The (110) surface of Ti5WCo4 [P4/mmm] (6.4 Å film) was studied in HISS, where its theoretical bandgap energy equals 0.00 eV.
Hg_Cd in a sheet of CdI₂ (cadmium iodide) (1 in every 12 substituted) was studied in vdW-DF2, where its EA equals 4.82 eV.
trigonal ScCo₂ZnGe₂ (scandium cobalt zinc germanide) [P3̄m1] was studied in DFT-PBEsol, where its electronic density of states near the Fermi level (within about 0.2 eV) equals 0.598 states/eV per atom, its G_VRH equals 59.61 GPa, its aggregate Young's modulus Y (VRH) equals 155.7 GPa, its C11 equals 271.8 GPa, its C12 equals 112.5 GPa and its C13 equals 75.33 GPa.
Within PBEsol+DMFT, the (001) surface of monoclinic NiVO₄ (nickel vanadium oxide) [C2/m] (thickness t = 12.0 Å) is found to have a maximum PM-phase persistent d-shell moment of 1.067 μ_B, a maximum equal-time d-shell moment of 1.459 μ_B and an effective mass enhancement of 2.137.
Within r2SCAN+rVV10, Nb substituting for W in WMoS2Se2 [Pmn21] (1 in 4) is found to have a lattice parameter a of 3.265 Å, a cell length b of 12.76 Å, a c lattice constant of 5.644 Å, a ⟨d_NN⟩ (dopant site, 6-fold coordination) of 2.501 Å and a relative change in volume per atom of 0.369 %.
Within DFT-HSE06, orthorhombic intermetallic NiZn₅ [Amm2] is found to have a mean atomic volume of 13.6 Å³ per atom.
The (010) surface of monoclinic In₂Al₃PAs₄ [Cm] (thickness t = 8.2 Å) was studied in TM, where its ionization potential equals 5.34 eV.
Within DFT-PBEsol, Au4Cu4Sn [I4/m] is found to have a bulk modulus B of 136 GPa.